compound  case  method  remark  result
splitting of SiH(CH3)3* into SiH(CH3)2* and CH3* on the (110) face of molybdenum with preadsorbed oxygen at 10.7 × 10¹⁴ cm⁻²  in-plane cell area 1.12 nm²  r2SCAN+rVV10//rev-vdW-DF2  the same calculation in rev-vdW-DF2 missed its lab check on clean surfaces' barriers; the layer has a lower arrangement that the search missed; a lower path, on which other bonds change too, may exist; further bonds break past the saddle  activation barrier from the adsorbed reactant 1.79 eV; energy of the transition state relative to the gas-phase reactant 0.48 eV
the reaction Ni(CH2CHCH2)(Cp)* → Ni(CH2CHCH2)* + (Cp)* on Al/Ni-terminated NiAl(110) precovered with 3.0 (Cp) per nm²  1.64 nm² cell  r2SCAN+rVV10//rev-vdW-DF2  the same calculation in rev-vdW-DF2 missed its lab check on clean surfaces' barriers; the barrier may be too high, as the path starts above the reactants' lowest state; DFT didn't follow the whole path  activation barrier from the adsorbed reactant 2.08 eV; energy of the transition state relative to the gas-phase reactant 1.48 eV
the reaction Rh(cod)(Cp)* → Rh(cod)* + (Cp)* on Rh(211) precovered with 11.2 H per nm²  1.78 nm² cell, cod: 1,5-cyclooctadiene  r2SCAN+rVV10//rev-vdW-DF2  the same calculation in rev-vdW-DF2 missed its lab check on clean surfaces' barriers; an adsorbate's ring lies on the surface, and has nearly left its metal; the barrier may be too high, as the path starts above the reactants' lowest state; the slab's lower magnetic state isn't used  activation barrier from the adsorbed reactant 0.89 eV
reaction Ni(CH2CHCH2)(Cp)* → Ni(cyclo[CCHCHCHCH])(CH2CHCH2)* + H* on Si-terminated NiSi2(111) precovered with 7.8 Cl per nm²  in-plane cell area 1.15 nm²  optB88-vdW//rev-vdW-DF2  the same calculation in rev-vdW-DF2 missed its lab check on clean surfaces' barriers; the surface itself rearranges; the layer rearranges into a higher form than its reference, and a lower one may exist; a lower path may have been missed  activation barrier from the adsorbed reactant 2.27 eV; energy of the transition state relative to the gas-phase reactant 1.42 eV